orthorhombic ferrous disulfide, +0.8% [001] uniaxial strain; r²SCAN (remark: doubtful); electron band mass: 1.61 mₑ
monoclinic Mg2CdIn2SiO8 (#8), under biaxial strain of +1.6% in the (001) plane, other dimensions fixed; r²SCAN; electron band mass: 0.29 mₑ
indium(II) sulfide, isolated sheet, uniaxial strain εyy = -0.75%, y in-plane and ⊥ shortest lattice vector; GGA-PBE; electron band mass: 0.25 mₑ
HfSn2SiO8 (C2/m); r²SCAN; electron band mass: 0.32 mₑ
cubic ordered BaZr0.5Ti0.5O3 (#225); DFT-LDA; electron band mass: 0.60 mₑ
monoclinic ScInAl4N6 (#8); revPBE; electron band mass: 0.32 mₑ
3C-gallium monophosphide, +1% [110] uniaxial strain; r²SCAN; electron band mass: 0.31 mₑ [observed: unstrained GaP (zincblende, F-43m): electron mass 0.35 m_e]
rhombohedral Ga7PAs6 (#160), (0001) in-plane biaxial strain of -2.4%; PBE+D3(BJ); electron band mass: 0.04 mₑ
rutile TiO2 (P42/mnm); mBJ (remark: doubtful); electron band mass: 0.85 mₑ [observed: TiO2 (anatase, I41/amd): electron mass 1 m_e (approximate)]
Al8P5As3 (Pm); GGA-PBEsol (remark: doubtful); electron band mass: 0.34 mₑ
rhombohedral InGaO3 (#148), (0001) in-plane biaxial strain of +2.4%; GLLB-SC; electron band mass: 0.23 mₑ
Sc2AlGaSiO8 (Cm), +1% biaxial strain in the (010) plane; GGA-PBEsol; electron band mass: 0.92 mₑ
monoclinic lanthanum yttriate (#12), (001) in-plane biaxial strain of -3%; GGA-PBEsol; electron band mass: 1.28 mₑ
monoclinic Pb6S3SeTe2 (#12), (100) in-plane biaxial strain of +1%; GGA-PBE; electron band mass: 0.15 mₑ
orthorhombic zinc indium selenide (#40); GGA-PBEsol; electron band mass: 0.09 mₑ
monoclinic ordered Mg0.4Zn0.6O (#8), shear strain of +4.5% between the [010] and [001] directions; PBEsol+D3(BJ); electron band mass: 0.24 mₑ
Ta3NbO10 (Cm), +1.5% biaxial strain in the (100) plane; GGA-PBEsol (remark: doubtful); electron band mass: 0.46 mₑ
trigonal MgB2Br8 (#164); DFT-LDA; electron band mass: 0.59 mₑ
cubic ordered Sn0.75Si0.25C (#215), (001) in-plane biaxial strain of -0.8%; PBE+D3; electron band mass: 0.49 mₑ
rhombohedral MnSnCl6 (#146), (0001) in-plane biaxial strain of +1%; rev-vdW-DF2; electron band mass: 1.15 mₑ
BaCaZr2O6 (P4/mmm), on the lattice of SrCaZr2O6; SCAN; electron band mass: 0.51 mₑ
ZrI4 (P2/c); rev-vdW-DF2 (remark: doubtful); electron band mass: 2.00 mₑ
hexagonal Lu3NTe3 (#189); r²SCAN (remark: doubtful: the gap is so narrow that the bands may be inverted); electron band mass: 0.24 mₑ
Pb4SSeTe2 (Pmm2), +1.6% biaxial strain in the (001) plane, other dimensions held; GGA-PBE (remark: doubtful: the result may have an error that comes from the set-up or the analysis); electron band mass: 0.23 mₑ
orthorhombic Al3AsSb2 (#44); GGA-PBEsol; electron band mass: 0.35 mₑ
trigonal MgIn2HfO6 (#164); r²SCAN; electron band mass: 0.33 mₑ
rhombohedral ordered Mg0.25Cd0.5Zn0.25Se (#160); GGA-PBEsol; electron band mass: 0.09 mₑ
trigonal ordered Cd0.5Zn0.5S (#156); PW91; electron band mass: 0.15 mₑ
SiGe2N4 (P21/m), +4.5% shear strain between [001] and [010]; GGA-PBE; electron band mass: 0.33 mₑ
rhombohedral ZrHfPtSe6 (#146); GGA-PBE; electron band mass: 0.65 mₑ
monoclinic ordered SiS0.5Se1.5 (#5); WC; electron band mass: 0.51 mₑ
tetragonal PbAl2ZrO6 (#121); DFT-LDA; electron band mass: 0.94 mₑ